r2SCAN+rVV10 run on C3H3F3LiNO3S (space group P21/c) finished: effective mass of holes at 4° to the a-axis = 14 m_0
r2SCAN+rVV10 run on Ni3Fr2Se4 (space group Fmmm) finished: hole eff. mass (b direction) = 1.2 m_0, hole mass along the a-axis = 1.2 m_0
r2SCAN meta-GGA run on Sr3Na6P4S16 (space group R3m) finished: m* of holes parallel to the (001) plane = 14 m_0, hole effective mass along the c axis = 0.65 m_0
r2SCAN+rVV10 run on Ga2Ba4Te2S5 (space group P4/mbm) finished: m* of holes parallel to the (001) plane = 0.62 m_0, hole effective mass along the c axis = 1.9 m_0
r2SCAN+rVV10 run on C15H14N2OS2 (space group P-1) finished: m_h* at 22° from [11−1] = 21 m_0, m_h* at 30° from [1−10] = 39 m_0
r2SCAN+rVV10 run on CdS (space group Pmmn) finished: hole mass along the a-axis = 0.34 m_0, hole effective mass along the c axis = 1.4 m_0, hole eff. mass (b direction) = 3.5 m_0; vs lab value: CdS (wurtzite, P63mc): hole mass = 0.7 m_e (in the basal plane, A valence band), hole mass = 0.81 m_e (along c, B valence band)
r2SCAN+U run on Co2PbF8 (space group I-42m) finished: m* of holes parallel to the (001) plane = 1.7 m_0, hole effective mass along the c axis = 4.2 m_0
r2SCAN+U run on MnAgF4 (space group I41md) finished: m* of holes parallel to the (001) plane = 2.9 m_0, hole effective mass along the c axis = 4.4 m_0
r2SCAN+rVV10 run on Ba2CdNpS5 (space group Cmc21) finished: hole mass along the a-axis = 1.6 m_0, hole eff. mass (b direction) = 5.4 m_0, hole effective mass along the c axis = 5.4 m_0
r2SCAN+rVV10 run on Ca3SrSe4 (space group P4/mmm) finished: m* of holes parallel to the (001) plane = 0.74 m_0, hole effective mass along the c axis = 0.83 m_0
r2SCAN meta-GGA run on Ag2Cu2TeO6 (space group C2/m) finished: m_h* at 2° from [101] = 1.0 m_0, m_h* at 4° from [10−1] = 3.2 m_0, hole eff. mass (b direction) = 5.2 m_0
r2SCAN meta-GGA run on YErNa2S4 (space group P2/m) finished: hole mass along the a-axis = 0.77 m_0, hole eff. mass (b direction) = 0.77 m_0, effective mass of holes along c* = 2.8 m_0
r2SCAN+rVV10 run on BiRb2Cs4As (space group P-6m2) finished: m* of holes parallel to the (001) plane = 1.8 m_0, hole effective mass along the c axis = 1.9 m_0
r2SCAN meta-GGA run on CuFeN6OC5 (space group I4mm) finished: hole effective mass along the c axis = 25 m_0
r2SCAN+rVV10 run on KIBrF (space group R3m) finished: m* of holes parallel to the (001) plane = 2.0 m_0, hole effective mass along the c axis = 7.6 m_0
r2SCAN meta-GGA run on gamma-PbGe4O9 finished: m_h at 9° to the (100) plane normal = 2.1 m_0, effective hole mass along a direction tilted 9° from the c axis = 7.7 m_0, hole eff. mass (b direction) = 16 m_0